We ran LAK on r2SCAN geometries on an O atom (bonded to 3 In and 1 Zn; 2.99 Å from the defect) at interstitial H (charge -1; as H on metal; nearest metals Zn at 1.7 Å, In at 2.1 Å, In at 3.0 Å, Zn at 3.3 Å and In at 3.9 Å) in indium zinc oxide (amorphous, 2 In per 1 Zn) (remark: such values missed their lab check; a learned potential made the glass; usually not the lowest form at this charge) and found that its ¹⁷O NMR quadrupolar coupling parameter C_Q is 3.05 MHz.

When an O atom (bonded to 3 Ga at 1.84 to 2.03 Å) (the higher in coupling of 2 such) in amorphous Ga-Zn oxide (Ga:Zn = 5:1) (defect-free, quenched sample 4) is calculated with r2SCAN with semicore states (remark: such values missed their lab check; a learned potential made the glass), the ¹⁷O NMR quadrupolar coupling parameter C_Q is 5.46 MHz.